Task: estimate the r2SCAN result for InGa2Sn2 intermetallic [P4/mbm, No. 127].
Answer: width of the energy range where the principal components of Re ε differ in sign 0.00 eV and average imaginary part of the interband relative permittivity (800–2500 nm) 82

Task: estimate the r2SCAN result for tin-119 Mössbauer spectra of KAu3Sn3 intermetallic [Pmmn, No. 59].
Answer: average isomer shift relative to CaSnO3 or SnO2 2.36 mm/s

Q: What does r2SCAN give for Ti5ZnSb3 (titanium zinc antimonide) [P6_3/mcm, No. 193]?
A: The mean Ti Bader volume is 11.9 Å³, the mean Zn Bader volume is 17.4 Å³ and the mean Sb Bader volume is 27.5 Å³.

Q: What does r2SCAN+rVV10 give for VTc2O8 (vanadium technetium oxide) [C2/m, No. 12]?
A: The ΔH_f is -1.77 eV atom⁻¹.

Task: estimate the r2SCAN+rVV10 result for LaTh4Se5 [C2/m].
Answer: position of the reflectivity dip 460 nm and reflectance at the dip 20 %

Q: What does r2SCAN give for Nb2CuSb3 (niobium copper antimonide) [P-4m2, No. 115]?
A: The modulus of elasticity in shear is 79.1 GPa, the E is 197 GPa, the Poisson's ratio is 0.24, the D_calc is 8.58 g/cm3, the inverse volume compressibility is 128 GPa and the universal anisotropy index A^U is 0.38.

Q: What does r2SCAN+rVV10 give for AsBrCd3I2 [Pm, No. 6]?
A: The electron effective mass is 0.18 m_e.

Task: estimate the r2SCAN result for ZrRhPdZn intermetallic [I-4m2, No. 119] (remark: metallic, and in good metals electrons carry most of the heat).
Answer: bulk-to-shear modulus ratio 2.85, speed of sound (longitudinal) 5.14 km s⁻¹, transverse acoustic velocity 2.51 km s⁻¹, average sound speed v_avg 2.82 km s⁻¹, Θ_D 336 K and minimum lattice thermal conductivity κ_min 0.90 W m⁻¹ K⁻¹